{"compound": "Ti3Ni2Al4", "space_group": "C222", "method": "SevenNet-l3i5 (machine-learned potential)", "formation energy [eV per atom]": -0.29}
{"compound": "cubic Y2Mn2S7", "space_group": "No. 227", "system": "ferromagnetic order", "method": "DFT-PBEsol", "formation energy [eV per atom]": -1.20}